Simulation summary

a-InGaZnO4 (cooling rate 3 K/ps), O atom (bonded to 1 In, 2 Ga and 1 Zn at 1.95 to 2.24 Å), pristine structure from quench run 3; HSE06 on r2SCAN geometries (remark: such values missed their lab check; a learned potential made the glass); oxygen-17 quadrupolar coupling C_Q: -2.58 MHz